Simulation summary

DFT-PBEsol gives tetragonal Cu$_4$Hf$_3$Ta in P4/mmm, No. 123 a mean atomic volume of 15.8 Å³ per atom.